LDA run on Co2Hf3Si4 in C2/m (remark: doubtful: it includes the strain energy of another functional's geometry) finished: energy of formation = -0.85 eV/atom
HSE06 run on AlInBP3 in Pmn2_1 finished: energy of formation = -0.29 eV/atom
HSE06 run on Ca4Ir4Ga2SiGe in I4mm finished: energy of formation = -0.76 eV/atom
r²SCAN run on BiSbIn6S12 in Pm finished: energy of formation = -0.64 eV/atom
PBEsol run on SnZn2GeAs4 in I-4 finished: energy of formation = -0.13 eV/atom
PET-OMat-S (machine-learned potential) run on Zr2Sn3S5Se5 in Cm, sheet, 1 layer (remark: doubtful: it includes the strain energy of another functional's geometry) finished: energy of formation = -0.75 eV/atom
SevenNet-l3i5 (machine-learned potential) run on Ir2Ti2Y in I4/mmm (remark: doubtful: it relaxed to a cell whose proportions differ from the given one's by over 8%) finished: energy of formation = -0.77 eV/atom
r2SCAN+D3(BJ)-ATM run on AlV2Ti2N3 in P6_3/mmc finished: energy of formation = -1.45 eV/atom
r2SCAN+SOC run on BeTl2GeTe4 in I-42m (remark: doubtful: it includes the strain energy of another functional's geometry) finished: energy of formation = -0.25 eV/atom
LDA run on AlRhIrW in I4/mmm finished: energy of formation = -0.65 eV/atom
BEEF-vdW run on MnMgSi in P4/nmm (remark: doubtful: it includes the strain energy of another functional's geometry) finished: energy of formation = -0.24 eV/atom
vdW-DF3-opt2 run on TaNbPd6 in P-6m2 finished: energy of formation = -0.45 eV/atom